r²SCAN predicts that the (010) Mn2TiS4 surface in Cm, no. 8 (film 4.8 angstroms in thickness) has a theoretical bandgap energy of 0.30 eV.
MS-B86bl gives the (001) Ag3TeS3 surface in P2_1/m, no. 11 (film 8.1 angstroms in thickness) a workfunction of 4.80 eV.
r²SCAN gives neutral Va_Sn (site 1 of 4) in Sn2Ge5 in P1, no. 1 (cell size N_atoms = 28) a density of electronic states g(E) within roughly 0.4 eV on either side of the Fermi level of 0.226 states/eV per atom.
r²SCAN gives the (001) Pt3Ge2Si2 surface in C2/m, no. 12 (film 14.9 angstroms in thickness) a theoretical bandgap energy of 0.00 eV.